Computed values

FeIn2O4 (I41/amd), Sb_Fe, sublattice concentration 1/4; rev-vdW-DF2 (remark: doubtful: it includes the strain energy of another functional's geometry); energy of substitution 0.88 eV
Cd5Zn2Se3Te4 (P1), Al_Cd (site 5 of 5), sublattice concentration 1/10; r²SCAN+SOC (remark: doubtful: it includes the strain energy of another functional's geometry); energy of substitution 0.84 eV
YSc4InN6 (Pm), Zr_Sc (site 2 of 4), sublattice concentration 1/16; r²SCAN+rVV10; energy of substitution 0.20 eV
InSb (P3m1), Sn_Sb, sublattice concentration 1/18; DFT (r2SCAN) (remark: doubtful); energy of substitution 0.83 eV
HfPtS2Se2 (P3m1), As_Se (next to 3 Pt), sublattice concentration 1/8; DFT-LDA (remark: doubtful: it includes the strain energy of another functional's geometry); energy of substitution 0.91 eV
fluorite-type PtAl2, Cd_Al, sublattice concentration 1/16; AM05 (remark: doubtful: it includes the strain energy of another functional's geometry); energy of substitution 1.14 eV
Ba2ZnSn (P21/m), Al_Sn, sublattice concentration 1/8; DFT (PBEsol); energy of substitution 1.46 eV
Ca3Ni4Cu4 (I-42m), Fe_Cu, sublattice concentration 1/12; DFT (PBEsol); energy of substitution 0.89 eV
Zr2V3Cr (R-3m), Na_Zr, sublattice concentration 1/8; hybrid DFT (HSE06); energy of substitution 3.82 eV
Hf2TiO6 (P42/mnm), Sb_Ti, sublattice concentration 1/4; PET-MAD-S 1.6 (machine-learned potential); energy of substitution 5.95 eV
SrPt4As6 (C2/c), Te_As (site 1 of 3), sublattice concentration 1/24; DFT-LDA (remark: doubtful: it includes the strain energy of another functional's geometry); energy of substitution 0.67 eV
alpha-AgGaO2, H_O, sublattice concentration 1/14; rSCAN (remark: doubtful: it includes the strain energy of another functional's geometry); energy of substitution 4.30 eV
CuGaSn2O6 (R3), Hg_Ga, sublattice concentration 1/4; DFT-LDA (remark: doubtful: it includes the strain energy of another functional's geometry); energy of substitution 3.03 eV
Cu5Se2O (P21/m), P_Se, sublattice concentration 1/8; DFT-LDA (remark: doubtful: it includes the strain energy of another functional's geometry); energy of substitution 0.16 eV
YbZn11 (I41/amd), In_Zn (site 1 of 3), sublattice concentration 1/22; OFR2 (remark: doubtful: it includes the strain energy of another functional's geometry); energy of substitution 0.27 eV
Ca3Ag2Al9 (C2/m), Ge_Al (8-fold site), sublattice concentration 1/18; DFT-LDA (remark: doubtful: it includes the strain energy of another functional's geometry); energy of substitution 0.19 eV
FeNiSe4 (C2/m), Co substituting for Ni, 1 in 6; r²SCAN+rVV10; energy of substitution -0.05 eV
GeO2 (Ama2), Se_O (site 2 of 3), sublattice concentration 1/24; MACE-MPA-0 (machine-learned potential); energy of substitution 2.82 eV
Ba2SrTaO6 (P21/c), Na substituting for Sr, 1 in 4; hybrid DFT (HSE06) (remark: doubtful: it includes the strain energy of another functional's geometry); energy of substitution 5.08 eV
ScZrPd4Ga2 (P-6m2), Pt_Pd (next to 3 Ga, 4 Pd, 3 Sc and 1 Zr), sublattice concentration 1/16; mBEEF (remark: doubtful: it includes the strain energy of another functional's geometry); energy of substitution -0.47 eV
Cu3VS3Te (R3m), As_Te, sublattice concentration 1/4; DFT (r2SCAN); energy of substitution 1.05 eV
Mg5Zn2In (Fmmm), Au substituting for In, 1 in 4; DFT (r2SCAN); energy of substitution -1.26 eV
ZrNi2Ge3 (I4/mmm), Sn_Ge (7-fold site), sublattice concentration 1/12; DFT (r2SCAN); energy of substitution 0.57 eV
Pd5HgAs (P4/mmm), Cu_Pd (12-fold site), sublattice concentration 1/20; r²SCAN+rVV10; energy of substitution 0.38 eV
MgV2O4 (I41/amd), Au_V, sublattice concentration 1/8; hybrid DFT (HSE06) (remark: doubtful); energy of substitution 8.31 eV
Pd5Ni2 (I4/mmm), Al_Ni, sublattice concentration 1/10; DFT (r2SCAN) (remark: doubtful: it includes the strain energy of another functional's geometry); energy of substitution -2.05 eV
Sc2Pt3CuSi4 (P-4m2), Co_Pt (12-fold site), sublattice concentration 1/12; hybrid DFT (HSE06); energy of substitution 1.94 eV
Y5Ge3 (P63/mcm), Bi_Y (8-fold site), sublattice concentration 1/20; DFT (r2SCAN); energy of substitution 1.94 eV
Mg3HfIn4 (C2/m), Sn_In, sublattice concentration 1/16; vdW-DF-cx (remark: doubtful: it includes the strain energy of another functional's geometry); energy of substitution -0.09 eV
Hf2Zr2CN (Cmmm), Cl_N, sublattice concentration 1/4; DFT (PBEsol); energy of substitution 2.76 eV
La2AgSi3 (Fmmm), Y_La (next to 4 Ag and 8 Si), sublattice concentration 1/8; DFT (r2SCAN); energy of substitution 0.30 eV
Ba2IrO4 (I4/mmm), P_Ir, sublattice concentration 1/5; DFT-LDA (remark: doubtful: it includes the strain energy of another functional's geometry); energy of substitution -3.03 eV